compound & case & method & remark & Ru 3d5/2 binding energy (referenced to the Fermi level, calibrated to one measured line) [eV] & Ru 3d5/2 BE shift from the substrate signal [eV] & Ru 3d5/2 XPS shift due to initial-state effects, measured from the substrate's own peak [eV] & core-hole screening contribution to the Ru 3d5/2 BE shift relative to the substrate signal [eV] \\
\hline
Ru(0001), with a quarter layer of O in hcp hollows (2×2) & Ru atom (in C10H9Ru; bonded to 10 C) of the adsorbed product of the step RuCp2 → C10H9Ru* + H* (RuCp2 dissociates at a C-H bond of a ring), coverage 0.99 per nm² & r²SCAN ΔSCF on r²SCAN+rVV10 geometries & its lab check passed, but had no case like this; the product may have lower forms; less sure for a transition metal in a compound & 280.10 & 0.10 & -1.05 & 1.15 \\